monoclinic Rb2Sc2HfS6 in C2/m
functional: r2SCAN+rVV10
electric field gradient Vzz at Rb: -7.36 ×10²¹ V/m²
Rb quadrupolar asymmetry parameter ηQ: 0.04
unsigned quadrupole coupling constant (QCC) of Rb: 23.8 MHz
frequency of the uppermost Rb NQR line: 11.9 MHz
electric field gradient Vzz at Sc: 0.168 ×10²¹ V/m²
Sc quadrupolar asymmetry parameter ηQ: 0.51